Calculated properties

We ran r²SCAN on SrIrCoB2(100) (space group I-4m2, no. 119) (film thickness 5.6 Å) and found that its surface energy per unit area is 2.05 J/m^2.